pristine NiAl(110), S atom (in F3S; bonded to 3 F, and to Ni of the surface) of reacted SF6 (split into F3S (on Ni) and 3 × F (on Al)), coverage = 1.08/nm2 / r2SCAN on r2SCAN+rVV10 geometries (remark: other products may be lower) / S Bader charge (ground state): 2.06 e / Bader charge of S with the core hole (hole charge included): 1.31 e / Bader electrons gained by the adsorbate upon core-hole creation (overestimates the charge transfer): 1.18
2H-MoS2 [P63/mmc], F on S's site, 2H polytype, at the measured lattice, charge -1, atom: S with 3 Mo at 2.39 to 2.43 Å, 3.5 Å from the defect / DFT (r2SCAN) / net Bader charge on S in the ground state: -0.67 e / Δq_Bader(S) relative to the pristine bulk: -0.04 e
a-SiO2 with OH coverage of 4.1 nm⁻², S atom (bonded to O and Si of the surface) of adsorbed atomic S, coverage = 0.69/nm2 / r2SCAN on r2SCAN+rVV10 geometries (remark: one small patch, and a learned potential made the glass; the surface is metastable, as it has a lower form; a bond of the surface opens) / S Bader charge (ground state): -0.15 e / Bader charge of S with the core hole (hole charge included): 0.14 e / Bader electrons gained by the adsorbate upon core-hole creation (overestimates the charge transfer): 0.71
2H-WS2 [P63/mmc], vacancy of S next to a vacancy of W, 2H polytype, at the measured lattice, charge 0, atom: S with 3 W at 2.35 to 2.43 Å, 3.1 Å from the defect / DFT (r2SCAN) / net Bader charge on S in the ground state: -0.67 e / Δq_Bader(S) relative to the pristine bulk: 0.01 e
H–Si(100)(2×1) with one Si–H bond per dimer atom, S atom (in ClOS; bonded to O and Cl) of reacted SOCl2 (split into ClOS (on Si) and Cl (on Si)), coverage = 0.85/nm2 / r2SCAN on r2SCAN+rVV10 geometries (remark: other products may be lower; less sure, as electrons probably drifted into a level that the hole pulls down) / Bader charge of S with the core hole (hole charge included): 0.71 e / Bader electrons gained by the adsorbate upon core-hole creation (overestimates the charge transfer): 0.37
monoclinic hafnia [P21/c], S_O–N_i center, charge -3, on the O site with 3 Hf at 2.04 to 2.14 Å, atom: S with 3 Hf at 2.32 to 2.51 Å and 6 O at 2.66 to 2.95 Å, part of the defect / DFT (r2SCAN) / net Bader charge on S in the ground state: -1.11 e
a-Al2O3 with OH coverage of 7.2 nm⁻², S atom (bonded to O and Al of the surface; accepting an H bond from O) of reacted atomic S (turned into HOS (with OH from the slab, on Al)), coverage = 0.90/nm2 / r2SCAN on r2SCAN+rVV10 geometries (remark: one small patch, and a learned potential made the glass; the surface is metastable, as it has a lower form; other products may be lower; less sure, as electrons probably drifted into a level that the hole pulls down) / Bader charge of S with the core hole (hole charge included): 0.09 e / Bader electrons gained by the adsorbate upon core-hole creation (overestimates the charge transfer): 0.65
W [Im-3m], interstitial S, most stable site, S next to 6 W / DFT (r2SCAN) / q_Bader(S): -1.34 e / sulfur atomic volume V from Bader partitioning: 12.7 Å^3